Calculated properties

W3AgRh8 (P1, triclinic), close pair by PET-MAD-S 1.6 (machine-learned potential) => pair interaction energy E_int (negative values indicate attraction) -0.041 eV
Cu4Al7NiO16 (Cmm2), close pair by r2SCAN (remark: doubtful: the cells may differ in a second way, such as a distortion that only some of them made, so their differences needn't come from the stated change) => pair interaction energy E_int (negative values indicate attraction) 0.551 eV
AlFe9Si6 (Amm2, orthorhombic), close pair by HSE06 (remark: doubtful: it includes the strain energy of another functional's geometry) => pair interaction energy E_int (negative values indicate attraction) 0.236 eV
Ru2Zn11In (C2), far pair by PET-OMAD-S (machine-learned potential) => pair interaction energy E_int (negative values indicate attraction) -0.053 eV
In7GeN6As2 (P1, triclinic), middle pair by SevenNet-0 (machine-learned potential) => pair interaction energy E_int (negative values indicate attraction) -0.190 eV
VAu7Cu8 (C2/m, monoclinic), far pair by HISS (remark: doubtful: it includes the strain energy of another functional's geometry) => pair interaction energy E_int (negative values indicate attraction) 0.084 eV
Sc15Mo3N16F2 (P1, triclinic), far pair by LDA (remark: doubtful: it includes the strain energy of another functional's geometry) => pair interaction energy E_int (negative values indicate attraction) 0.106 eV
Ni7RhAl8 (Fd-3m, cubic), far pair by PET-OMAD-S (machine-learned potential) => pair interaction energy E_int (negative values indicate attraction) 0.013 eV
GaPb7S4Te4 (Cm, monoclinic), close pair by PBEsol (remark: doubtful: the reference from which the result counts may be unsound) => pair interaction energy E_int (negative values indicate attraction) -0.159 eV
Y9ZrIn6 (P1), middle pair by r²SCAN+SOC (remark: doubtful: it includes the strain energy of another functional's geometry) => pair interaction energy E_int (negative values indicate attraction) 0.606 eV
Zr6V5BiC2 (Cm, monoclinic), close pair by HSE06 (remark: doubtful: it includes the strain energy of another functional's geometry) => pair interaction energy E_int (negative values indicate attraction) -0.117 eV
CdIn5Ga2As6Sb2 (P1, triclinic), close pair by r²SCAN+D3(BJ)-ATM+SOC (remark: doubtful: it includes the strain energy of another functional's geometry) => pair interaction energy E_int (negative values indicate attraction) 0.120 eV